Simulation summary

Within r²SCAN, Mn$_{2}$PbAl intermetallic (P4/mmm, No. 123) (remark: doubtful) is found to have a volume of 18.6 A^3/atom.

Within CHGNet 0.3.0+D3(BJ) (machine-learned potential), SrTiN2O8 (C2/c) (-3.6% biaxial strain in the (100) plane) is found to have a strain-induced change in total energy of 14.56 meV atom⁻¹ and a mean biaxial stress (tension positive) of -5.949 GPa.

Within HSE, barium molybdenum tungsten oxide (Ba$_{6}$MoWO$_{12}$) (R-3, No. 148) (+2% biaxial strain in the (10-10) plane) is found to have a cell length c of 12.28 angstrom, a ρ$_{calc}$ of 5.762 g/cm^3, a mean nearest-neighbour distance of 2.146 angstrom, a shortest center-to-vertex distance in the Ba coordination polyhedron of 2.618 angstrom, a longest Ba bond length in the first coordination shell of 2.856 angstrom and an out-of-plane strain normal to (10-10) of -1.976 %.

H4SnNBr3 (R3) was studied in HSE, where its computed minimum direct band gap equals 2.908 eV and its reciprocal of the direction-averaged inverse hole effective mass equals 0.381 m_e.

magnesium manganese fluoride (MgMnF$_{6}$) (P312, No. 149) was studied in HSE, where its computed band gap equals 4.95 eV.

Within PET-OMat-S (machine-learned potential), Ba3RhC3N3 (P63/m) (+0.8% uniaxial strain along [11-20]) is found to have a volume of 22.4 A^3/atom.

Within HSE, C6H18Br2N2Pd (C2/m) is found to have a computed band gap of 3.50 eV.

Within BEEF-vdW, RhSn intermetallic (P2$_{1}$3, No. 198) (at 4.5 GPa) is found to have a DOS near E$_{F}$ (about ±0.2 eV) of 0.307 states/eV per atom.

Within DFT-LDA, Xe (Im-3m, No. 229) is found to have a conduction-band effective mass of 0.34 m_e.

Within HSE, potassium thallium tantalum selenide (KTl$_{2}$TaSe$_{4}$) (I-42m, No. 121) (remark: doubtful: it includes the strain energy of another functional's geometry) is found to have an E$_{f}$ of -0.86 eV per atom.

La$_{2}$Pd$_{3}$Au$_{4}$ intermetallic (Fmmm, No. 69) (-3% biaxial strain in the (100) plane, other dimensions held) was studied in SOGGA, where its computed band gap equals 0.00 eV.

zirconium molybdenum sulfide (ZrMo$_{3}$S$_{8}$) (Imm2, No. 44) (-1% biaxial strain in the (010) plane) was studied in r2SCAN+D3(BJ), where its longest S bond length in the first coordination shell equals 2.559 angstrom and its out-of-plane strain normal to (010) equals 0.395 %.